a freestanding (101)-oriented HfO₂ thin film 8 cation layers thick, cut from the ferroelectric orthorhombic Pca2_1 phase (polar c axis, +3% in-plane biaxial strain, 1 OH⁻ on the P+ face and 1 H⁺ on the P− face per 39 Å²) was studied in LDA on r²SCAN+rVV10 geometries (remark: not checked against measurements), where its surface energy (mean of both faces, relative to the equally strained crystal and free H2O at 0 K) equals 1.36 J m⁻², its energy relative to the bulk monoclinic (P21/c) phase without strain and free H2O at 0 K equals 558.2 meV per cation, its total energy of the uncleaved crystal at matching strain relative to that of undeformed monoclinic bulk (space group P21/c) equals 149.0 meV per cation and its ΔE per surface charge pair added by H₂O uptake, vs. the bare slab (negative if favorable) equals -2.700 eV.

a free-standing ZrO₂ slab (parent phase: monoclinic P21/c, orientation: (-111), cation layers: 5) (surface excess of 1 O per 44 Å² on each side, as peroxo species) was studied in r²SCAN+rVV10 (remark: not checked against measurements), where its surface energy (mean of both faces, relative to the crystal and free O2 at 0 K) equals 1.41 J m⁻², its energy with respect to the bulk monoclinic (P21/c) phase and isolated O₂ at 0 K equals 390.9 meV per cation, its adsorption energy per O atom as peroxide, relative to the bare film and O₂ (negative if favorable) equals 0.135 eV, its magnitude of the vacuum potential step across the slab equals 0.00 eV and its ionization energy shift with respect to the bare film (referenced to the bulk band edge, average of both faces) equals 0.21 eV.